anatase hafnium dioxide (space group I41/amd) was studied in r²SCAN (remark: doubtful: it includes the strain energy of another functional's geometry), where its energy relative to the P21/c structure equals 37.87 meV/atom.

HfSe2 (space group P63/mmc) was studied in LAK (remark: doubtful: it includes the strain energy of another functional's geometry), where its energy relative to the P21/c structure equals 15.62 meV/atom.

rutile-type zirconium oxide (space group P42/mnm) was studied in PBEsol, where its energy relative to the P21/c structure equals 77.07 meV/atom.

Within MACE-MPA-0 (machine-learned potential), disilver telluride (space group I4/mmm) is found to have an energy relative to the P21/c structure of 27.26 meV/atom.